DFT results

crystal	space group	method	remark	result
monoclinic AlSnGe₂C₃N	#6	PET-OMat-S (machine-learned potential)	-	highest zone-centre vibration of the computed cell 754.5 cm⁻¹; energy of mixing from AlSn3C3N and AlGe3C3N in the Pm structure 46.70 meV/atom
tetragonal MgMnO₂	#123	DFT-HSE06	not the ground state	highest zone-centre vibration of the computed cell 579.2 cm⁻¹; largest spin moment on one atom 4.420 μB
rhombohedral NaNbO₃	#161	DFT-PBEsol	-	highest zone-centre vibration of the computed cell 903.2 cm⁻¹
tetragonal Rb₂NiO₂	#139	DFT-r2SCAN	-	highest zone-centre vibration of the computed cell 845.5 cm⁻¹; largest spin moment on one atom 1.319 μB